With RPBE, we obtain for Ti substituting for Sc at the Σ5 (310)[001] symmetric tilt grain boundary in L12 Al3Sc (0.95 solute atoms per nm²) (remark: not checked against measurements) a most-stable-site segregation energy, bulk Al<sub>3</sub>Sc same-site reference, negative when bound of -0.23 eV.